Computed values

compound & symmetry & functional & result \\
\hline
PtPdYSi$_{2}$ & #129 & r2SCAN & V$_{zz}$(Y) 2.88 ×10²¹ V/m²; electric field gradient asymmetry η at the yttrium nucleus 0.00 \\
enargite-type Cu$_{3}$PS$_{4}$ & - & r2SCAN & m$_{h}$* along a 0.77 m₀; hole mass along the b-axis 1.2 m₀; m$_{h}$* along c 1.4 m₀ \\
ordered Ba$_{0.5}$Ca$_{0.5}$Zn$_{5}$ & #47 & r2SCAN & spectral extent of optical hyperbolicity 0.00 eV; ⟨ε$_{2}$^inter⟩ (800–2500 nm) 37 \\
GaCa$_{2}$Si & #11 & r2SCAN & mean Bader effective charge Q$_{B}$ of Ca 1.36 e; mean Bader effective charge Q$_{B}$ of Ga -1.14 e; mean Bader effective charge Q$_{B}$ of Si -1.57 e \\
Y2AuSi & P21/m & r2SCAN & optical reflectivity R at 450 nm 43 %; optical reflectivity R at 550 nm 48 %; optical reflectivity R at 633 nm 49 %; optical reflectivity R at 650 nm 48 % \\
ZrTaIr2 & Amm2 & r2SCAN & formation enthalpy -0.79 eV per atom \\
Al$_{2}$CuRh$_{4}$Ni & #123 & r2SCAN & relative change in magnetic moment per unit volumetric strain, (dM/M)/(dV/V) 0.95; bulk modulus 216 GPa \\
SrNbGe3 & P63/mmc & r2SCAN & CIE 1976 lightness 75; colour parameter a* 4; yellowness (b*) 0.00; C* 4 \\
PuYK$_{2}$O$_{4}$ & #10 & HSE06 & calculated E$_{gap}$ 2.66 eV \\
SnMn$_{5}$O$_{8}$ & #1 & r2SCAN+U & Mn 3d orbital occupancy per atom 5.1; occupied Mn 3d band center relative to the valence band maximum -3.51 eV; Sn 5s orbital occupancy per atom 0.7; occupied Sn 5s band center relative to the valence band maximum -8.33 eV; Sn 5p orbital occupancy per atom 1.0; occupied Sn 5p band center relative to the valence band maximum -5.92 eV \\
BaAg$_{2}$Cs$_{3}$Br$_{9}$ & #164 & r2SCAN+rVV10 & unscreened free-electron (Drude) plasma energy 1.02 eV; lowest principal unscreened plasma frequency 0.85 eV; lowest plasmon excitation energy 1.40 eV; transparency window width above the plasmon energy 0.00 eV; solar absorptance of an opaque sample 79 %; T$_{vis}$ of a 10 nm film 93 % \\
Gd$_{2}$P$_{3}$N$_{7}$ & #113 & r2SCAN & electron effective mass m$_{n}$* (density of states) 1.8 m₀; effective density of states for electrons at T = 300 K 6.1e+19 per cm³; CB1–CB2 separation within the CBM spin channel 0.11 eV; effective mass (holes) 1.5 m₀; hole DOS mass m$_{dh}$ 1.7 m₀; effective valence band density of states (300 K) 5.8e+19 per cm³ \\
SmRh$_2$B$_2$C & I4/mmm, no. 139 & r2SCAN & 11 component of the elastic stiffness tensor in Voigt notation 288 GPa; 12 component of the elastic stiffness tensor in Voigt notation 185 GPa; 13 component of the elastic stiffness tensor in Voigt notation 159 GPa; 33 component of the elastic stiffness tensor in Voigt notation 311 GPa; 44 component of the elastic stiffness tensor in Voigt notation 35.8 GPa; 66 component of the elastic stiffness tensor in Voigt notation 149 GPa \\
Y(SeO3)F & P-1 & r2SCAN & B$_{0}$ 37 GPa \\
HgAg$_{2}$Na$_{2}$Cl$_{6}$ & #12 & r2SCAN+SOC & magnitude of the valence-band spin splitting 0.00 meV; linear spin-splitting coefficient for holes 0.00 eV Å; spin-orbit-induced spin splitting in the conduction band 0.00 meV; spin-splitting strength α in the conduction band 0.00 eV Å \\
Zn$_{2}$NiSc$_{3}$ & #123 & r2SCAN & real part of the dielectric function at 633 nm 2.6; absorptive part ε$_{2}$ of the complex permittivity for 633 nm light 11 \\